Computed values

Crystal, System, Functional, Remark, "O 1s binding energy shift in the initial-state approximation, relative to the O mean in the pristine film [eV]", "O 1s binding energy shift in the initial-state approximation, relative to the same atom without the defect [eV]"
amorphous InGaZnO4, "O atom (bonded to 1 In and 3 Zn; 3.74 Å from the defect) at an O vacancy holding one H (charge -1; as H on metal; the missing O was bonded to 1 In and 3 Zn; nearest metals Zn at 1.7 Å, Zn at 1.9 Å, Zn at 2.6 Å, In at 3.1 Å and Ga at 3.3 Å)", r2SCAN, "not checked against measurements; a learned potential made the glass; metals trap two of the electrons, and in HSE06 such forms are almost never as stable as charge +1; without the cell's charged background, about 0.2 eV higher per unit of positive charge; with the core hole its sign may differ", 0.15, 0.05